HSE06 run on (210)-oriented ordered In0.75Al0.25P surface (P-43m, cubic), outermost layer P, subsurface InAl, from the bulk band edges finished: electron affinity = 3.43 eV
HSE06 run on (0001)-oriented BaAl2O7B2 surface (R32, rhombohedral), outermost layer a half-occupied layer of Ba, subsurface O3B, from the bulk band edges finished: electron affinity = -1.17 eV
r2SCAN run on (100)-oriented AlZnON surface (Pca2_1, orthorhombic), outermost layer AlZnON, subsurface AlZnON, from the bulk band edges finished: electron affinity = 3.48 eV
r2SCAN run on (10-11)-oriented Ga2Mg3S6 surface (R3, rhombohedral), outermost layer a half-occupied layer of Ga, subsurface S, from the bulk band edges finished: electron affinity = 4.22 eV
r2SCAN run on (0001)-oriented LaSeF surface (P6_3/mmc, hexagonal), outermost layer a half-occupied layer of LaF, subsurface Se, from the bulk band edges finished: electron affinity = 2.19 eV
r²SCAN+rVV10 run on Ba2P2S6 (P21/c), (010) surface, ending in half a plane of S over half a plane of S and P, from the bulk band edges finished: electron affinity = 2.87 eV
HSE06 run on (101)-oriented ordered GeSe0.5S0.5 surface (P2_1/m, monoclinic), outermost layer Ge, subsurface Ge, from the bulk band edges finished: electron affinity = 3.60 eV
HSE06 run on CaMgSi2O6 (C2/c), (110) surface, ending in O over Ca, from the bulk band edges finished: electron affinity = 1.92 eV
HSE06 run on (10-10)-oriented InBeLa3S7 surface (P6_3, hexagonal), outermost layer a half-occupied layer of In, subsurface S, from the bulk band edges finished: electron affinity = 3.12 eV
HSE06 run on (001)-oriented Ir2BaSi9 surface (C2/c, monoclinic), outermost layer Si, subsurface 2 Si, from the bulk band edges finished: electron affinity = 3.77 eV
HSE06 run on Ca3C3Cl2 (Cmcm), (010) surface, ending in half a plane of Cl over Cl, from the bulk band edges finished: electron affinity = 3.05 eV
HSE06 run on (001)-oriented Mo3InMgLiO12 surface (P-1, triclinic), outermost layer 3 O, subsurface In, from the bulk band edges finished: electron affinity = 4.02 eV